DFT results

Task: estimate the r2SCAN result for NaAuIn4 (space group Cmcm).
Answer: atomic volume 24 Å³ per atom

Q: What does r2SCAN+rVV10 give for SrBi3Te4 (space group Pm-3m)?
A: The atomic volume is 34 Å³ per atom.